Simulation summary

| crystal | space group | case | experimental value | theory | computed band gap [eV] |
|---|---|---|---|---|---|
| rhombohedral Ag<sub>2</sub>Lu<sub>2</sub>MgTe<sub>5</sub> | No. 160 | - | - | HSE | 1.6 |
| OsCl5 | C2/m | - | - | r2SCAN+rVV10 | 0.9 |
| monoclinic Mg<sub>2</sub>NbN<sub>3</sub> | No. 9 | - | - | HSE | 2.5 |
| monoclinic BiGaO<sub>3</sub> | No. 8 | - | - | HSE | 3.2 |
| tetragonal NaPb<sub>2</sub>GdTe<sub>4</sub> | No. 139 | - | - | r2SCAN+rVV10 | 1.3 |
| K2Co(CO3)2 | P-1 | - | - | r2SCAN+rVV10 | 1.6 |
| rhombohedral CdAlSbTe | No. 160 | - | - | DD-r2SCANH with spin-orbit coupling | 1.8 |
| RbAgCdTe2 | I-4m2 | - | - | HSEsol | 1.6 |
| tetragonal CaH(NH<sub>2</sub>) | No. 109 | - | - | GW (G0W0@r2SCAN) | 7.0 |
| trigonal lithium hexafluorosilicate | No. 149 | start: r²SCAN | - | GW (G0W0@r2SCAN) | 14.2 |
| orthorhombic La<sub>5</sub>AgTi<sub>2</sub>O<sub>7</sub>S<sub>5</sub> | No. 62 | - | band gap = 2.2 eV | r²SCAN | 1.9 |
| Lu3Zn2P3S2 | R3m | - | - | HSE06 with spin-orbit coupling | 0.8 |
| post-perovskite CaPtO<sub>3</sub> | - | - | - | HSE | 3.1 |
| tetragonal BaAu<sub>6</sub>As<sub>2</sub> | No. 123 | - | - | r²SCAN | 0.0 |
| hexagonal SrCd<sub>2</sub> | No. 191 | - | - | r²SCAN | 0.0 |
| tetragonal K<sub>2</sub>NaOF | No. 129 | - | - | an optimally tuned hybrid | 5.0 |
| tetragonal SrPd<sub>4</sub>Sn<sub>2</sub> | No. 140 | - | - | GGA-PBE | 0.0 |
| monoclinic K<sub>3</sub>Cu<sub>3</sub>MnF<sub>12</sub> | No. 15 | - | - | HSE | 3.8 |
| monoclinic Cs<sub>3</sub>N<sub>2</sub>Br<sub>9</sub> | No. 8 | - | - | HSE | 2.5 |
| Sr2SiP4 | I-42d | - | - | r²SCAN | 1.1 |
| La3Ti2N5I2 | P4mm | - | - | r2SCANh | 0.4 |
| YFeCoH6 | R3m | - | - | r²SCAN | 0.9 |
| monoclinic Rb<sub>4</sub>BiBr<sub>3</sub> | No. 11 | - | - | HSE06+D3 | 0.0 |
| Cs2NaTlF6 | Fm-3m | - | - | an optimally tuned hybrid with spin-orbit coupling | 8.0 |
| orthorhombic PbBiO<sub>2</sub>F | No. 62 | - | - | HSE | 3.9 |
| monoclinic CuAuI<sub>4</sub> | No. 15 | - | - | HSE | 0.8 |
| K2Mn5As4 | P-4m2 | - | - | r²SCAN | 0.7 |
| cubic RbPdPb | No. 216 | - | - | HSE | 0.0 |
| monoclinic Tl<sub>2</sub>MnSe<sub>2</sub> | No. 12 | - | - | HSE | 1.5 |
| trigonal Cs<sub>3</sub>TlV<sub>2</sub>O<sub>6</sub>F<sub>2</sub> | No. 164 | - | - | HSE | 4.6 |
| AgRuO3 | R-3c | - | - | r²SCAN | 0.1 |
| orthorhombic RbLiHfO<sub>3</sub> | No. 63 | - | - | r2SCANh | 5.5 |